With r2SCAN, we obtain for tantalum disulfide (P2_1/c, No. 14) a ⟨dNN⟩ (S site, 3-fold coordination) of 2.471 Å. Calculations on OsS2Br12 (C2/m, No. 12) with r2SCAN+rVV10 yield a ⟨dNN⟩ (S site, 3-fold coordination) of 2.253 Å. With r2SCAN+rVV10, we obtain for FePS4 (C2/m, No. 12) a ⟨dNN⟩ (S site, 3-fold coordination) of 2.260 Å. Calculations on Zr4SnS10 (C2/m) with r2SCAN+D3(BJ) yield a ⟨dNN⟩ (S site, 3-fold coordination) of 2.567 Å. With r2SCAN+D3(BJ), we obtain for PtNb2S6 (C2/m) a ⟨dNN⟩ (S site, 3-fold coordination) of 2.449 Å.